DFT results

| crystal | symmetry | method | average nearest-neighbor distance at the 6-coordinate Zr site [angstrom] |
|---|---|---|---|
| ZrTaNb5N7 | Cm | PBEsol | 2.228 |